| crystal | symmetry | case | functional | remark | result |
|---|---|---|---|---|---|
| a-HfO2 surface, F surface density 6.7 nm⁻² | - | etch step HBr(g) → Br (on 1 Hf) + H (on 1 O) (HBr splitting its H-Br bond, starting over Hf and O), cell area 1.19 nm² | r2SCAN+rVV10 | one patch of a glass that a learned potential made; the surface is metastable, as it has a lower form | zero-point correction to the adsorption energy before reaction 0.04 eV; ZPVE correction to ΔE_rxn (product relative to separated reactants) 0.15 eV |
| reaction Al(Me-amd)(CH3)2* → Al(CH3)2* + Me-amd* on Ru(10-11) | - | Me-amd: N,N'-dimethylacetamidinate | r2SCAN+rVV10//rev-vdW-DF2 | the same calculation in rev-vdW-DF2 missed its lab check | Ea from the adsorbed reactant 0.47 eV; transition-state energy referenced to the vapor-phase reactant -3.15 eV |
| hydrogenated a-SiC containing 42 atom % H (Si40C44H60 supercell) | - | reaction Si-H + H2O → Si-OH + H2 of one molecule with one Si-H bond, at one 1.48 Å bond picked as typical, with the attacked Si bonded to H at 1.48, C at 1.92, C at 1.93 and C at 2.03 Å, and the leaving H to 1 Si, in the product | r2SCAN+rVV10 | the glass is a bond-switching model | atoms-in-molecules (AIM) charge on the Si undergoing attack 2.76 e; Bader charge of the oxygen from the molecule -1.46 e |
| fragmentation of adsorbed SiH3CH3 into CH3 and SiH3 adspecies on Si-terminated CoSi2(111) | - | - | RPBE//rev-vdW-DF2 | - | transition-state energy referenced to the vapor-phase reactant 2.10 eV |
| tantalum disilicide | P6422, #181 | (10-10) surface plane, outer planes as cut: Si/Si2/Ta/Si2 at depths of 0.0/0.7/1.3/2.0 Å | r2SCAN+rVV10//rev-vdW-DF2 | not checked against measurements | γ_surf (at mid-range chemical potentials) 2.56 J m-2 |
| the aqueous cleavage of the Si-N bond of SiH(NH2)2-NHSiH3 (a cluster model of hydrogen-rich nitride or polysilazane) by HF with H3O⁺ | - | 3 further explicit waters, etchant at 1 mol/L, its parts already together, a second alternative to the lowest path found, associative path | ωB97M-V/C-PCM//B3LYP-D4 | this method missed its lab check; ωB97M-V's Si-N barriers are far below those from measured etch rates | effective activation Gibbs energy at 25 °C (maximum rise above the lowest preceding minimum, reactants included) 33.0 kJ/mol |
| elementary step Al(CH3)3F* + TiF3* → Al(CH3)2F* + Ti(CH3)F3* on the Al-terminated (110) surface of γ-TiAl | - | - | harmonic transition-state theory on optB88-vdW//rev-vdW-DF2 | the same calculation in rev-vdW-DF2 missed its lab check on barriers | log10(k_rev/s⁻¹) at 300 °C, per site at unit coverages 1.8 |
| the gas-phase reaction TeH(NEtMe) → TeH(NHMe) + C2H4 | - | - | PBE0-D3(BJ) | - | absolute value of the TS imaginary frequency 1355 1/cm; TS C-H bond distance (cleaving bond) 1.650 Å; TS N-C bond distance (cleaving bond) 1.542 Å; dTS(N-H), forming bond 1.169 Å |